First-principles data

hybrid DFT (HSE06) predicts that interstitial H near the interface of SiO2 on the polar faces of Al0.25Ga0.75N (3.4 Å into the Al0.25Ga0.75N from interface 1, the metal face, (0001), of Al0.25Ga0.75N against SiO2, bonded to 1 N at charge +1, bonded to 2 Al + 1 Ga at charge -1) (remark: one site in one model; its depth differs with its charge; this method missed its lab check) has a (+1/-1) charge transition level above the VBM of Al0.25Ga0.75N of 2.80 eV, an E_C − E_t (+1/-1, Al0.25Ga0.75N) of 0.92 eV, an E_t − E_v (+1/-1), a-SiO2 of 3.73 eV and a conduction band minimum of amorphous SiO2 minus the (+1/-1) charge transition level of 3.74 eV.

DFT (r2SCAN) gives interstitial hydrogen close to the interface between Al2O3 and Al0.25Ga0.75N(0001) (0.9 Å into Al0.25Ga0.75N from interface 2, N face (000-1) of Al0.25Ga0.75N against Al2O3, bonded to 1 N at charge +1 and to 2 Al at charge -1) (remark: one site in one model; its depth differs with its charge; the same calculation in HSE06 missed its lab check) a (+1/-1) charge transition level above the VBM of Al0.25Ga0.75N of 2.69 eV.